First-principles data

compound & space group & case & theory & remark & result \\
\hline
an antiparallel bilayer of HfSe2 in AbC AcB stacking & - & under a vertical pressure of 8 GPa, sites lettered from the bottom, anions in capitals & rev-vdW-DF2 & not checked against measurements & potential step ΔV (upper minus lower vacuum) 94.9 mV; interlayer shear frequency ωS in the rigid-layer model 25.0 cm^-1; LB mode frequency (rigid-layer approximation) 56.9 cm^-1; difference in mean electrostatic potential at the atomic sites (upper layer minus lower) 71.0 mV \\
clean (2×1)-reconstructed Si0.75Ge0.25(001) & - & reaction AsH3(g) → AsH2* + H* (dissociative adsorption) at the two atoms of one dimer (bare Si and bare Si), 2.41 nm² cell & r2SCAN+rVV10 & one random arrangement of the alloy & ZPE correction to the activation barrier, relative to the adsorbed state -0.08 eV; ZPE(TS) − ZPE(separated reactants) -0.01 eV; zero-point energy correction to the adsorption energy before reaction 0.07 eV; zero-point energy correction to the reaction energy from the separated reactants to the product 0.07 eV \\
gaseous ZrCl3(NH2) & - & name: amidotrichlorozirconium & B2GP-PLYP-D3(BJ)//ωB97X-D3(BJ) & not checked against measurements & vertical IP 10.43 eV; adiabatic ionization energy (AIE) 9.72 eV; vertical electron affinity EA_v 0.43 eV; EA_ad 0.96 eV; anion VDE 1.53 eV \\
low-cristobalite SiO2 (101) facet carrying trimethylsilyloxy groups at 2.4/nm² and OH at 2.4/nm² & - & intact adsorbed MeOH, coverage 0.61 per nm² & r2SCAN on r2SCAN+rVV10 geometries & one of several forms of this termination & vacuum level (VL) shift due to the adsorbate, referenced to the adsorbate-free surface -0.05 eV \\
amorphous InGaZnO4 of low density (5.53 g/cm³) & - & In atom (with a share of the trapped electrons; neighbours O at 2.14, 2.21, 2.23 and 2.29 Å; nearest metal Zn at 2.57 Å; 1.68 Å from the defect) at an O vacancy (charge 0; the missing O was bonded to 3 In and 1 Zn; nearest metals In at 1.7 Å, Zn at 2.0 Å, In at 2.5 Å, In at 2.9 Å and In at 2.9 Å) & HSE06 on r2SCAN geometries & such values missed their lab check, which had only other elements; a learned potential made the glass & indium-115 quadrupolar coupling C_Q -210 MHz; electric-field-gradient (EFG) asymmetry η 0.78 \\
loss of one Cl from adsorbed cyclopentadienyltitanium trichloride to AlI3* producing CpTiCl2* and AlClI3* on Al-terminated γ-TiAl(110) & - & - & harmonic transition-state theory on r2SCAN+rVV10//rev-vdW-DF2 & the same calculation in rev-vdW-DF2 missed its lab check on barriers; a bond is so stretched that an adsorbate may be little more than its pieces; the energy of spin polarization is rev-vdW-DF2's; the surface itself rearranges; the program warned about an electronic state; close to its periodic image, so may depend on the cell's size; only an estimate, as no saddle converged; the slab's lower magnetic state isn't used; a reactant or product has no intact minimum; further bonds break past the saddle & log10 kb (s⁻¹ per site, unit coverages) at 300 °C 6.9 \\
dissociative ionization of gaseous Sn(NCO)4 to Sn(NCO)3⁺ + NCO + 2e⁻ by electron impact & - & - & ωB97M-V//ωB97X-D3(BJ) & not checked against measurements & thermodynamic threshold (T = 0 K) 12.12 eV \\
β-phase Si3N4(0001) with surface densities of 6.0 nm⁻² for fluorine and 6.0 nm⁻² for NH & - & ligand transfer F* + HCl → Cl* + HF, which hands Cl to a top Si atom (originally bonded to 3 N and 1 F), 1.50 nm² cell & ωB97M-V//r2SCAN+rVV10 with a CCSD(T) cluster correction & not checked against measurements & binding energy of the reactant on the surface before reaction (negative if bound) -0.26 eV; ΔE (separated reactants → separated products) 0.64 eV; reaction energy before product desorption, relative to the separated reactants 0.44 eV; product desorption energy 0.20 eV \\
RuO(OH)(ads) on Ru(10-11) & - & - & rev-vdW-DF2 & - & shortest adsorbate-surface Ru-Ru bond length 2.45 Å; d(O_ads–Ru_surf), shortest 2.03 Å; longest Ru–O bond in the adsorbed species 2.07 Å; O–H bond length in the adsorbate 0.98 Å \\
fluorinated m-ZrO2(-111) with 18.0 F/nm² & - & ligand transfer F* + AlCl(CH3)2 → CH3* + AlFCl(CH3), which hands CH3 to a top Zr atom (originally bonded to 5 F and 3 O), 1.33 nm² cell & RPBE//r2SCAN+rVV10 & r2SCAN+rVV10 missed its lab check on barriers; a higher saddle may lie on the way; a lower path may exist; the barrier may be largely the molecule's release from another site; the starting site has a lower form; the surface is metastable, as it has a lower form & Ea from the adsorbed state 1.22 eV; transition-state energy relative to the separated reactants 1.18 eV; Ea,rev (from the adsorbed products) 0.83 eV; overall barrier height with desorption, max(Ej − Ei) for state j after state i 1.22 eV \\
Al3Y & P63/mmc & interstitial Al, in an open site, not as a dumbbell, lowest such form found & RPBE + dilute-defect thermodynamics with r2SCAN vibrations & not checked against measurements & log10 of the equilibrium defect site fraction (per lattice site) at 400 °C, on-stoichiometry -20.1; log10 of the equilibrium defect site fraction (per lattice site) at 400 °C, 0.2 at.% Al excess -18.2; log10 of the equilibrium defect site fraction (per lattice site) at 400 °C, 0.2 at.% Y excess -23.6 \\
Si(OSiH3)2(CH3)–OSiH3 + H2SO4 (aqueous Si–O cleavage, low-k organosilicate cluster model) & - & 3 further explicit waters, etchant at 1 mol/L, its parts already together, associative path & LC-ωPBE-D3(BJ)/SMD//B3LYP-D4 & this method missed its lab check & Gibbs energy of activation at 25 °C taken as the largest increase from the reactants or any preceding minimum 82.5 kJ mol⁻¹; log10 of the Eyring rate constant per bond (s⁻¹) at 25 °C and 1 M preassociated etchant -1.7 \\